pyrite-type PdSe2, substitutional gallium on the palladium site, 1 in 8 by DFT (PBEsol) => ΔE_sub 0.34 eV
Rh1 Ta4 V3 in #123, substitutional tungsten on the tantalum site, 1 in 16 by r2SCAN+SOC => N(E) within ~0.4 eV of E_F 1.017 states/eV per atom
α-La2W2O9, substitutional praseodymium on the lanthanum site (site 1 of 2), 1 in 4 by SCAN+rVV10 (remark: doubtful: it includes the strain energy of another functional's geometry) => ΔE_sub 0.29 eV
(1 1 1)-oriented L12 USn3 surface, 5.2 Å film by r2SCAN meta-GGA (remark: not the ground state; doubtful) => magnetic moment 0.75 μ_B/atom